First-principles data

an extra C atom in amorphous Ir45Ta55 (in one cell, at the most stable site, with nearby atoms Ta 2.11, Ta 2.14, Ta 2.19, Ta 2.22, Ta 2.34, Ta 2.42 Å away) was studied in r²SCAN (remark: a learned potential made the glass), where its vibrational frequency of C in the fixed host (lowest of three modes) equals 458 cm⁻¹, its vibrational frequency of C in the fixed host (middle of three modes) equals 605 cm⁻¹ and its vibrational frequency of C in the fixed host (highest of three modes) equals 679 cm⁻¹.
Within r²SCAN, one additional C atom incorporated in an amorphous TaC matrix (in one cell, at the most stable site, with nearby atoms Ta 2.13, Ta 2.15, Ta 2.19, Ta 2.20, Ta 2.36 Å away) (remark: a most stable site has a host atom moved to another place, and a lower one may have been missed; a learned potential made the glass) is found to have a vibrational frequency of C in the fixed host (lowest of three modes) of 487 cm⁻¹, a vibrational frequency of C in the fixed host (middle of three modes) of 574 cm⁻¹ and a vibrational frequency of C in the fixed host (highest of three modes) of 646 cm⁻¹.
subsurface interstitial C under the N-terminated ε-TaN(10-11) surface (1.2 C atoms/nm², most stable site up to 2.15 Å deep) was studied in rev-vdW-DF2 (remark: a host atom moved far off its site; metastable, as a structure with a displaced host atom lies lower), where its vibrational frequency of C in the fixed host (lowest of three modes) equals 429 cm⁻¹, its vibrational frequency of C in the fixed host (middle of three modes) equals 538 cm⁻¹ and its vibrational frequency of C in the fixed host (highest of three modes) equals 820 cm⁻¹.
Within r²SCAN, one additional C atom incorporated in an amorphous Ta$_4$N matrix (in one cell, at the most stable site, with nearby atoms Ta 2.16, Ta 2.18, Ta 2.19, Ta 2.22, Ta 2.25, Ta 2.28 Å away) (remark: a most stable site has a host atom moved to another place, and a lower one may have been missed; a learned potential made the glass) is found to have a vibrational frequency of C in the fixed host (lowest of three modes) of 553 cm⁻¹, a vibrational frequency of C in the fixed host (middle of three modes) of 607 cm⁻¹ and a vibrational frequency of C in the fixed host (highest of three modes) of 644 cm⁻¹.